The (110) surface plane of TaWMo [I4mm] (thickness t = 4.5 Å) was studied in PBE, where its density of states within about 0.2 eV of the Fermi energy equals 1.269 states/eV per atom.
A sheet of tetragonal FeTe [P4/nmm] (4 layers) was studied in rev-vdW-DF2, where its density of states within about 0.2 eV of the Fermi energy equals 0.710 states/eV per atom, its spin polarization near E_F equals 15.38 % and its max. atomic spin moment m_s equals 1.976 μB.
Within PBEsol, the (111) surface plane of Fe₃Ge [Pm-3m] (thickness t = 6.2 Å) (remark: doubtful) is found to have a density of states within about 0.2 eV of the Fermi energy of 0.653 states/eV per atom and a spin polarization near E_F of -23.68 %.
Within PBE+D3(BJ), a free-standing 2D crystal of As [Cmce] (layer count 3) is found to have a density of states within about 0.2 eV of the Fermi energy of 0.065 states/eV per atom.